Calculated properties

crystal & system & theory & remark & desorption energy [eV] \\
\hline
otherwise bare InAs(110) & reaction Cl* → Cl(g) (desorption of a radical) at a surface In atom, adjacent to a bare arsenic site, in-plane cell area 1.57 nm² & rev-vdW-DF2//r2SCAN+rVV10 & not checked against measurements & 2.61 \\